{"formula": "the aqueous cleavage of the Si-P bond of SiH2(OH)-PH2 (a cluster model of phosphorus-doped silicon) by water (helped by NH3)", "case": "3 further explicit waters, etchant at 1 mol/L, associative path", "xc": "r2SCAN-D4/SMD//B3LYP-D4", "remark": "this method missed its lab check", "ΔG of the product complex vs. separated reactants (25 °C) [kJ/mol]": -61.3}
{"formula": "the aqueous cleavage of the Si-H bond of Si-H at a corner of a ten-atom cage cut from silicon and capped with H, as on a (111) face (a cluster model of silicon) by NH2O⁻", "case": "3 further explicit waters, etchant at 1 mol/L, associative path", "xc": "r2SCAN-D4/SMD//B3LYP-D4", "remark": "this method missed its lab check", "ΔG of the product complex vs. separated reactants (25 °C) [kJ/mol]": 2.8}
{"formula": "the aqueous oxidation of the Si-Ge bond of Si(GeH3)(OH)F-GeH3 (a cluster model of SiGe) by HO2⁻", "case": "3 further explicit waters, etchant at 1 mol/L, multistep oxidation", "xc": "ωB97M-V/SMD//B3LYP-D4", "remark": "this method missed its lab check", "ΔG of the product complex vs. separated reactants (25 °C) [kJ/mol]": -486.4}
{"formula": "wet-etch step in which OH⁻(aq) breaks the Si-Si bond of SiF3-Si(SiH3)2GeH3 (cluster model of SiGe)", "case": "with 3 extra explicit water molecules and 1 M etchant, via an associative route", "xc": "r2SCAN-D4/SMD//B3LYP-D4", "remark": "this method missed its lab check", "ΔG of the product complex vs. separated reactants (25 °C) [kJ/mol]": -154.3}
{"formula": "wet-etch step in which aqueous HF2⁻ and NH4⁺ together break the Si-N bond of the SiCN model Si(CH3)(NH2)2-NHSiH3", "case": "associative reaction path, 1 M etchant as a preformed complex, 3 added explicit waters", "xc": "r2SCAN-D4/SMD//B3LYP-D4", "remark": "this method missed its lab check", "ΔG of the product complex vs. separated reactants (25 °C) [kJ/mol]": -50.5}
{"formula": "wet-etch scission of the Si-Si bond SiH(OH)-SiH2 within the amorphous-silicon model ring SiH(OH)(SiH2)5 by OH⁻", "case": "with 3 extra explicit water molecules and 1 M etchant, via an associative route", "xc": "ωB97M-V/C-PCM//B3LYP-D4", "remark": "this method missed its lab check", "ΔG of the product complex vs. separated reactants (25 °C) [kJ/mol]": -98.2}
{"formula": "H2PO4⁻-induced splitting of the Si–N bond of the water-solvated silicon nitride cluster Si(NH2)(OH)2-NH2", "case": "with 3 extra explicit water molecules and 1 M etchant, via an associative route", "xc": "PBE0-D3(BJ)/SMD//B3LYP-D4", "remark": "this method missed its lab check", "ΔG of the product complex vs. separated reactants (25 °C) [kJ/mol]": -71.2}
{"formula": "aqueous cleavage of the Si-N bond of Si(SiH3)2(NH2)-NHSiH3 (a cluster model of silicon-rich nitride) by water", "case": "associative mechanism, in pure water, 3 extra water molecules treated explicitly", "xc": "LC-ωPBE-D3(BJ)/SMD//B3LYP-D4", "remark": "this method missed its lab check", "ΔG of the product complex vs. separated reactants (25 °C) [kJ/mol]": -24.7}
{"formula": "the aqueous cleavage of the Mo-O bond of MoO2(OH)-OMoO2OH (a cluster model of MoO3) by H3PO4", "case": "no further explicit waters, etchant at 1 mol/L, a path on which the metal first binds the new group", "xc": "ωB97M-V/SMD//B3LYP-D4", "remark": "this method missed its lab check; includes the metal's uptake of water; the metal may hold too few waters; forms with a further bridge, which can be much lower, were left out", "ΔG of the product complex vs. separated reactants (25 °C) [kJ/mol]": 13.9}
{"formula": "Ge–Ge bond scission by HF2⁻ in water for the germanium model cluster Ge(GeH3)(OH)2–GeH3", "case": "with 4 extra explicit water molecules and 1 M etchant, via an associative route", "xc": "LC-ωPBE-D3(BJ)/SMD//B3LYP-D4", "remark": "this method missed its lab check", "ΔG of the product complex vs. separated reactants (25 °C) [kJ/mol]": 14.5}
{"formula": "the aqueous cleavage of the Ge-Ge bond of Ge(OH)2F-GeH3 (a cluster model of germanium) by water", "case": "3 further explicit waters, in pure water, associative path", "xc": "ωB97M-V/C-PCM//B3LYP-D4", "remark": "this method missed its lab check; a structure keeps a stray imaginary mode", "ΔG of the product complex vs. separated reactants (25 °C) [kJ/mol]": 29.4}
{"formula": "the aqueous cleavage of the Si-O bond of Si(CH3)3-OH (a cluster model of a low-k organosilicate) by acid hydrolysis with H3O⁺", "case": "3 further explicit waters, etchant at 1 mol/L, direct path with no adduct", "xc": "r2SCAN-D4/SMD//B3LYP-D4", "remark": "this method missed its lab check; a structure keeps a stray imaginary mode; probably too high, as the hydronium must stay beside the bond", "ΔG of the product complex vs. separated reactants (25 °C) [kJ/mol]": 22.6}
{"formula": "Ga–O cleavage of [Ga(OH)3-OSi(OH)3]⁻(aq) by HF2⁻(aq) (Ga silicate cluster model)", "case": "3 added explicit waters, c(etchant) = 1 mol/L, via initial addition of the new group to the metal", "xc": "PBE0-D3(BJ)/SMD//B3LYP-D4", "remark": "this method missed its lab check; continuum solvation is poor at so high a charge; includes the metal's uptake of water; the metal may hold too few waters; forms with a further bridge, which can be much lower, were left out", "ΔG of the product complex vs. separated reactants (25 °C) [kJ/mol]": 4.0}
{"formula": "the aqueous cleavage of the Si-O bond of Si(OH)3-OB(OH)3⁻ (a cluster model of borosilicate glass) by H3PO4 with H3O⁺", "case": "3 further explicit waters, etchant at 1 mol/L, its parts already together, associative path", "xc": "PBE0-D3(BJ)/SMD//B3LYP-D4", "remark": "this method missed its lab check", "ΔG of the product complex vs. separated reactants (25 °C) [kJ/mol]": -34.9}
{"formula": "hydrolysis of the Si–O bond in the SiO2 cluster model SiF3-OSiF3 by H2O in aqueous solution", "case": "associative mechanism, in pure water, 3 extra water molecules treated explicitly", "xc": "PBE0-D3(BJ)/SMD//B3LYP-D4", "remark": "this method missed its lab check", "ΔG of the product complex vs. separated reactants (25 °C) [kJ/mol]": -4.1}
{"formula": "aqueous cleavage of the Si-Si bond of SiH(OSiH3)2-SiH3 (a cluster model of silicon's native oxide) by OH⁻ with N(CH3)4⁺", "case": "associative reaction path, 1 M etchant as a preformed complex, 3 added explicit waters", "xc": "LC-ωPBE-D3(BJ)/SMD//B3LYP-D4", "remark": "this method missed its lab check", "ΔG of the product complex vs. separated reactants (25 °C) [kJ/mol]": -122.2}